AgPt (P4/nmm) by r2SCAN -> C13 138.0 GPa, C33 207.5 GPa, C44 61.17 GPa, ν_VRH 0.356, polycrystalline longitudinal sound velocity 3.928 km s⁻¹, v_t (polycrystal) 1.857 km s⁻¹
W₃Fe₅ (P4/mmm) by PBEsol -> C13 225.2 GPa, C33 349.5 GPa, C44 125.7 GPa, highest spin moment of any atom 2.012 Bohr magnetons, ν_VRH 0.341, polycrystalline longitudinal sound velocity 5.323 km s⁻¹
LiGaS2 (I-42d) by PBEsol -> C13 41.49 GPa, C33 64.49 GPa, C44 33.81 GPa, ν_VRH 0.301, polycrystalline longitudinal sound velocity 5.055 km s⁻¹, v_t (polycrystal) 2.699 km s⁻¹
Ba₃S₂Se (P-3m1) by PBEsol -> C13 32.80 GPa, C33 67.20 GPa, C44 33.77 GPa, ν_VRH 0.264, polycrystalline longitudinal sound velocity 4.066 km s⁻¹, v_t (polycrystal) 2.303 km s⁻¹
NiAs-type scandium monotelluride by r2SCAN -> C13 62.02 GPa, C33 108.9 GPa, C44 62.09 GPa, ν_VRH 0.274, polycrystalline longitudinal sound velocity 4.505 km s⁻¹, v_t (polycrystal) 2.514 km s⁻¹
CuCNSe (P6₃mc) by PBEsol -> C13 31.52 GPa, C33 188.1 GPa, C44 8.44 GPa, ν_VRH 0.359, polycrystalline longitudinal sound velocity 4.303 km s⁻¹, v_t (polycrystal) 2.019 km s⁻¹
CsSrInBr₆ (P312) by optB88-vdW (remark: doubtful: it relaxed to a cell whose proportions differ from the given one's by over 8%) -> C13 9.21 GPa, C33 7.94 GPa, C44 6.35 GPa, ν_VRH 0.356, polycrystalline longitudinal sound velocity 2.082 km s⁻¹, v_t (polycrystal) 0.984 km s⁻¹
HgMg4S5 (I-4m2) by HSE06 -> C13 51.92 GPa, C33 71.18 GPa, C44 30.08 GPa, ν_VRH 0.347, polycrystalline longitudinal sound velocity 5.141 km s⁻¹, v_t (polycrystal) 2.486 km s⁻¹
Ag₃TaS₃Te (R3m) by PBEsol -> C13 20.39 GPa, C33 32.94 GPa, C44 18.00 GPa, ν_VRH 0.286, polycrystalline longitudinal sound velocity 2.868 km s⁻¹, v_t (polycrystal) 1.569 km s⁻¹
B3N2P (R32) by GFN1-xTB (tight binding) -> C13 10.68 GPa, C33 23.23 GPa, C44 1.55 GPa, ν_VRH 0.241
Y3Sc2Ga2N7 (R-3m) by PBEsol -> C13 98.77 GPa, C33 369.5 GPa, C44 84.85 GPa, ν_VRH 0.309, polycrystalline longitudinal sound velocity 7.150 km s⁻¹, v_t (polycrystal) 3.761 km s⁻¹
Bi₃InS₆ (R3m) by HSE06+D3(BJ) -> C13 24.54 GPa, C33 48.42 GPa, C44 19.14 GPa, ν_VRH 0.298
CdHgBe₄S₆ (P3m1) by PBEsol -> C13 46.69 GPa, C33 199.7 GPa, C44 26.27 GPa, ν_VRH 0.303, polycrystalline longitudinal sound velocity 5.373 km s⁻¹, v_t (polycrystal) 2.858 km s⁻¹
CaGd₂InS (P4/mmm) by PBEsol (remark: not the ground state) -> C13 10.96 GPa, C33 123.6 GPa, C44 21.47 GPa, highest spin moment of any atom 6.955 Bohr magnetons, ν_VRH 0.239, polycrystalline longitudinal sound velocity 4.110 km s⁻¹
Y₂TeH₄ (R-3m) by PBEsol -> C13 31.19 GPa, C33 172.4 GPa, C44 47.23 GPa, ν_VRH 0.209, polycrystalline longitudinal sound velocity 5.363 km s⁻¹, v_t (polycrystal) 3.253 km s⁻¹
TiAuAl (P-6m2) by HSE06 -> C13 82.30 GPa, C33 226.5 GPa, C44 61.32 GPa, ν_VRH 0.294, polycrystalline longitudinal sound velocity 5.061 km s⁻¹, v_t (polycrystal) 2.733 km s⁻¹
Cd₄HgTe₅ (I-4m2) by PBEsol -> C13 35.66 GPa, C33 51.90 GPa, C44 19.78 GPa, ν_VRH 0.347, polycrystalline longitudinal sound velocity 3.106 km s⁻¹, v_t (polycrystal) 1.504 km s⁻¹
Li₂LaGaO₄ (I-42m) by HSEsol -> C13 88.20 GPa, C33 146.6 GPa, C44 51.15 GPa, ν_VRH 0.309, polycrystalline longitudinal sound velocity 6.145 km s⁻¹, v_t (polycrystal) 3.232 km s⁻¹
GaAl₄P₄As (R3m) by PBEsol -> C13 43.84 GPa, C33 162.5 GPa, C44 39.86 GPa, ν_VRH 0.269, calculated Vickers hardness (empirical relation) 6.867 GPa, polycrystalline longitudinal sound velocity 6.927 km s⁻¹
RhCu₂In (P4/mmm) by PBEsol -> C13 125.3 GPa, C33 218.3 GPa, C44 86.74 GPa, ν_VRH 0.312, polycrystalline longitudinal sound velocity 5.039 km s⁻¹, v_t (polycrystal) 2.632 km s⁻¹
ScZnPO (R-3m) by PBEsol -> C13 68.07 GPa, C33 210.7 GPa, C44 61.82 GPa, ν_VRH 0.279, polycrystalline longitudinal sound velocity 6.509 km s⁻¹, v_t (polycrystal) 3.602 km s⁻¹
BaMgOS (P6₃mc) by PBEsol -> C13 42.70 GPa, C33 77.68 GPa, C44 29.59 GPa, ν_VRH 0.315, polycrystalline longitudinal sound velocity 4.813 km s⁻¹, v_t (polycrystal) 2.504 km s⁻¹
HfSiC2 (P63mc) by PBEsol -> C13 127.9 GPa, C33 266.4 GPa, C44 30.25 GPa, ν_VRH 0.353, polycrystalline longitudinal sound velocity 5.812 km s⁻¹, v_t (polycrystal) 2.770 km s⁻¹
EuCuCoP₂ (I-4m2) by r2SCAN -> C13 56.94 GPa, C33 63.13 GPa, C44 84.95 GPa, highest spin moment of any atom 6.726 Bohr magnetons, ν_VRH 0.223, polycrystalline longitudinal sound velocity 4.439 km s⁻¹
CrCo₅ (P-62m) by PBEsol (remark: doubtful) -> C13 126.2 GPa, C33 511.9 GPa, C44 128.3 GPa, highest spin moment of any atom 1.178 Bohr magnetons, ν_VRH 0.258, polycrystalline longitudinal sound velocity 6.798 km s⁻¹
BaPdCdGa (R3m) by HSE06 -> C13 26.84 GPa, C33 55.97 GPa, C44 13.47 GPa, ν_VRH 0.325, polycrystalline longitudinal sound velocity 3.229 km s⁻¹, v_t (polycrystal) 1.645 km s⁻¹
Al5P3Sb2 (I-4m2) by r2SCAN -> C13 54.19 GPa, C33 111.4 GPa, C44 52.99 GPa, ν_VRH 0.260, calculated Vickers hardness (empirical relation) 6.399 GPa, polycrystalline longitudinal sound velocity 6.297 km s⁻¹
MoZn₂Ga (P4/mmm) by HSE06 -> C13 119.2 GPa, C33 192.8 GPa, C44 94.66 GPa, ν_VRH 0.301
BaSrCa₂As₂O (I4mm) by PBEsol -> C13 25.41 GPa, C33 87.03 GPa, C44 28.28 GPa, ν_VRH 0.222, polycrystalline longitudinal sound velocity 4.741 km s⁻¹, v_t (polycrystal) 2.835 km s⁻¹
KNaCdSe₂ (I-4m2) by PBEsol -> C13 10.14 GPa, C33 36.39 GPa, C44 0.34 GPa, ν_VRH 0.387
AgPt₂Zn (I-4m2) by PBEsol -> C13 179.0 GPa, C33 234.1 GPa, C44 74.04 GPa, direction-averaged ω_p 5.240 eV, ħω_p,ab 4.810 eV, Drude plasma energy ħω_p along the c axis 6.008 eV
HfIr2Cu (P4/mmm) by optPBE-vdW -> C13 179.8 GPa, C33 313.0 GPa, C44 117.6 GPa, ν_VRH 0.305, polycrystalline longitudinal sound velocity 4.562 km s⁻¹, v_t (polycrystal) 2.418 km s⁻¹